Compound	Symmetry	Case	Functional	Remark	Defect formation enthalpy ΔH_f [eV]
tetragonal La2NiCdSb4	P-4m2	neutral nickel-on-antimony antisite (Ni_Sb) (site 2 of 3), supercell size: 32 atoms, reference: pure elements	PBEsol	-	1.64
CaIrAl4Si2	P4/mmm	neutral Si-on-Al antisite, 32-atom cell, from the pure elements	r2SCAN+SOC	doubtful: it includes the strain energy of another functional's geometry	0.71